First-principles data

Formula	Space group	Theory	Remark	Excess enthalpy over a mechanical mixture of P3m1 TiMoS$_{2}$Te$_{2}$ and P3m1 HfMoS$_{2}$Te$_{2}$ [meV per atom]
ordered Hf$_{0.5}$Ti$_{0.5}$MoS$_{2}$Te$_{2}$	P3m1	PET-MAD-S 1.6 (machine-learned potential)	doubtful: it includes the strain energy of another functional's geometry	2.217